DFT results

According to HSE06 hybrid DFT, an aluminum vacancy neighboring aluminum-site scandium (VAl–ScAl) in w-aluminium nitride (charge 0, spin 3/2, about Cs symmetry, nucleus: Al with 4 N at 1.87 to 1.89 Å, 1.87 Å from the atom with the most spin, mean of 2 alike, the higher in isotropic coupling's size of 2 such) (remark: the isotropic part lacks core polarization) has a principal ²⁷Al hyperfine value (smallest in size) of -8.37 MHz, a principal ²⁷Al hyperfine value (middle in size) of -9.35 MHz and a principal ²⁷Al hyperfine value (largest in size) of -9.49 MHz. According to HSE06 hybrid DFT, interstitial Ru in alpha-Al2O3 (R-3c) (charge -1, spin 1/2, about C1 symmetry, nucleus: Al with 6 O at 1.80 to 1.99 Å, 4.55 Å from the atom with the most spin) (remark: this charge is never the stable one; the isotropic part lacks core polarization) has a principal ²⁷Al hyperfine value (smallest in size) of 31.2 MHz, a principal ²⁷Al hyperfine value (middle in size) of 31.2 MHz and a principal ²⁷Al hyperfine value (largest in size) of 36.5 MHz.